DFT results

Q: What does RPBE + defect scattering theory give for CaAl2 [Fd-3m, cubic] (remark: not checked against measurements; this defect holds the excess only above a site fraction of about 9e-08 at 400 °C)?
A: The off-stoichiometry residual resistivity coefficient per at.% Ca excess, for Ca atoms occupying Al sites at low defect concentration is 15.6 μΩ·cm.

Q: What does rev-vdW-DF2 give for Si2H6* dissociation to SiH3SiH2* + H* on (CH3)3CN/Mo(110) with 2.9 (CH3)3CN species/nm² (A = 1.75 nm²) (remark: this method missed its lab check on clean surfaces' barriers; the saddle is mainly another motion than the bond's breaking)?
A: The Ea,app (from the gas-phase reactant) is -0.05 eV.

Task: estimate the DFT (r2SCAN) result for Ge (Fd-3m) with Si on 0.463% of the Ge sites (2.0×10²⁰ cm⁻³) (periodic array of neutral dopants, at the undoped r2SCAN lattice, site symmetry -43m) (remark: not checked against measurements).
Answer: mean nearest-neighbour distance of silicon 2.416 Å, shift of Si away from its nominal lattice site 0.00 Å and mean undoped-host bond length at the substitution site 2.458 Å

Q: What does PBEsol ΔSCF on r2SCAN+rVV10 geometries give for a C atom (in C2H7NSi; bonded to 3 H and N; one of 2 alike) of the adsorbed product of the step N-H* + N-SiH(NMe2)2* → (N)2SiH(NMe2)* + HNMe2 (earlier: SiH(NMe2)3 binds at N-H and loses NMe2 as HNMe2) on β-Si3N4(0001) (6.0 NH2/nm², 6.0 NH/nm²) (at a coverage of 0.67/nm²) (remark: its lab check passed, but had no case like this; the product may have lower forms)?
A: The C 1s binding energy (referenced to the vacuum level of the adsorbate-free surface, calibrated to one measured line) is 289.89 eV.

Q: What does RPBE//rev-vdW-DF2 give for the elementary step SiF3CH3* + * → SiF2CH3* + F* on Ru(0001) (remark: DFT didn't follow the whole path)?
A: The Ea,app (from the gas-phase reactant) is 1.17 eV.

Q: What does detailed balance with unit sticking on optB88-vdW//rev-vdW-DF2 give for CH4 adsorbed on Al/Ni-terminated NiAl(110) (remark: the same calculation in rev-vdW-DF2 missed its lab check on binding energies)?
A: The log10(kd/s⁻¹) for desorption at 200 °C is 11.3, the log10(kd/s⁻¹) for desorption at 300 °C is 11.4 and the log10(kd/s⁻¹) for desorption at 400 °C is 11.4.

Q: What does TASK on r2SCAN+rVV10 geometries give for MoSe2 (2H polytype, P63/mmc) containing 5.0×10²⁰ Br atoms per cm³ on 1.56% of its Se lattice sites (layered bulk, neutral dopants in a periodic supercell, undoped r2SCAN+rVV10 lattice parameters, without SOC) (remark: not checked against measurements; its carriers are neither clearly free nor bound)?
A: The doped-to-undoped conduction band velocity ratio at the filling level for one electron per dopant, corrected for supercell band folding is 0.95, the spectral weight of the unfolded conduction band at the hypothetical EF for n = N_dopant is 77 %, the Br character of the CB (at EF for 1 e⁻ per dopant) is 1.3 % and the percentage contribution of the replaced atom to the undoped conduction band, at the level it would fill to if each dopant gave one electron is 0.4 %.

Q: What does r2SCAN+rVV10 give for polar orthorhombic (Pca21) ZrO2 with Gd on 18.8% of the cation sites and compensating vacancies on 4.69% of the O sites (stress-free, one quasi-random Zr26Gd6O61 cell) (remark: the polar phase is strongly distorted; a more distorted form of the stress-free polar phase is lower)?
A: The V/N_cation is 34.97 Å³ and the average polar anion displacement relative to the fluorite structure is 0.188 Å.